At the r²SCAN level, AgZr4Hf (110) (P4/mmm, No. 123) (4.4 Å film) shows a density of electronic states g(E) within roughly 0.2 eV on either side of the Fermi level of 1.076 states/eV per atom. At the r²SCAN level, HfCrAlC (P-6m2) shows a lattice parameter a of 3.107 angstrom and a lattice parameter c of 13.60 angstrom. According to HSE06, I substituting for Te in rock-salt GaTe (Fm-3m) (1 in 16) has a density of electronic states g(E) within roughly 0.4 eV on either side of the Fermi level of 0.363 states/eV per atom. At the HSE06 level, ordered K1.5Rb0.5Al2As2O (P1, No. 1) shows a ΔHf of -1.25 eV atom⁻¹. According to PBEsol0, Ga5NbSe9 (P1, No. 1) (middle pair) has a computed largest gap near EF of 1.922 eV, a computed energy gap between occupied and unoccupied states of 1.922 eV, a net magnetic moment of the simulation cell (spin only) of 4 μB and a maximum local spin moment of 1.278 μB. At the PBEsol level, Fe3ZrB2 (P6/mmm, No. 191) shows a magnetic moment per atom of 0.40 μB/atom. According to PBEsol, Mg incorporated on the Ni sublattice (site 1 of 2) in Ni4SrO8 (R-3m, No. 166) (25% Mg) has a density of electronic states g(E) within roughly 0.4 eV on either side of the Fermi level of 0.074 states/eV per atom, a net magnetic moment of the simulation cell (spin only) of 0.000 μB and a maximum local spin moment of 0.000 μB. According to PBEsol, Bi incorporated on the Ca sublattice in perovskite SnCaO3 (1 in 8) has an energy of substitution of 5.44 eV. According to PBEsol, Pt5Co3 (110) (P4/mmm, No. 123) (9.5 Å film) has an average nearest-neighbor distance of 2.546 angstrom, a separation of the film's two opposite outermost atomic planes of 7.585 angstrom and a shortest interatomic distance d_min of 2.511 angstrom. According to HSE06, ZnCsAs (11-20) (P-6m2, No. 187) (4.2 Å film) has a surface energy of 0.26 J/m2. At the HISS level, neutral antisite As on the Ni sublattice (4-fold site) in Ni3IrY2As4 (P-4m2, No. 115) (30-atom cell) shows a density of electronic states g(E) within roughly 0.4 eV on either side of the Fermi level of 0.300 states/eV per atom. According to vdW-DF2, Li incorporated on the Zn sublattice in ordered Cs0.5Rb1.5ZnSn (Pm, No. 6) (1 in 8) (remark: doubtful: the moment doesn't fit the electron count, so bands are partly filled on this k-mesh) has a net magnetic moment of the simulation cell (spin only) of 0.655 μB and a maximum local spin moment of 0.086 μB. At the r2SCAN+D3(BJ) level, neutral antisite Hg on the Zn sublattice (site 3 of 3) in ordered Hg0.4Zn0.6Se0.4Te0.6 (Cm, No. 8) (30-atom cell, from the pure elements) (remark: doubtful: it includes the strain energy of another functional's geometry) shows a defect formation enthalpy ΔHf of 0.88 eV. At the N12-SX level, a (10-10) film of PbSnS2 (about 8 Å thick ({211} on the underlying cubic axes), with Zn for the outermost Pb) shows a computed direct gap Eg,dir of 1.045 eV. At the PBEsol level, ordered ZnGeTe0.25Se0.75 (P3m1, No. 156) shows a volume per atom of 19.8 Å³/atom. According to TM, LiNbO3-type TaLiO3 has a computed largest gap near EF of 3.955 eV and a computed energy gap between occupied and unoccupied states of 3.955 eV. Experimentally, it has a band gap of 4.6 eV.